Calculated properties

| Formula | Case | Functional | Remark | Result |
|---|---|---|---|---|
| interstitial oxygen in an amorphous HfO2 stack between TiN(001) electrodes | 9.0 Å from the electrode's outer plane at interface 1, in the amorphous HfO2, 8.6×10¹³ per cm² | LAK | one site in one model | charge state at the electrode's Fermi level -2 e; number of Bader electrons that the electrode gains from the defect -0.96; Bader charge of the O atom -1.34 e |
| V_O in a monoclinic-ZrO2(010) stack between TiN(001) electrodes | 4.6 Å from the electrode's outer plane at interface 1, in the monoclinic ZrO2, at a site bonded to 3 Zr, 9.2×10¹³ per cm² | r2SCAN | one site in one model; includes another atom's leaving its site; the charge is unsure | charge state at the electrode's Fermi level 1 e |
| N on O's site in a stack of monoclinic HfO2(010) between Mo(110) electrodes | 9.7 Å from the electrode's outer plane at interface 1, in the monoclinic HfO2, at a site bonded to 3 Hf, 9.4×10¹³ per cm² | r2SCAN | one site in one model | charge state at the electrode's Fermi level -1 e; number of Bader electrons that the electrode gains from the defect -0.23; Bader charge of the N atom -1.67 e; length of the N atom's shortest bond, to Hf 1.99 Å |
| V_O in W(110)/a-HfO2/W(110) | 7.4 Å from the electrode's outer plane at interface 1, in the amorphous HfO2, at a site bonded to 3 Hf, 8.8×10¹³ per cm² | r2SCAN | one site in one model; only metastable here | charge state at the electrode's Fermi level 2 e; number of Bader electrons that the electrode gains from the defect 0.70; shortest distance across the vacancy, Hf-Hf 3.38 Å |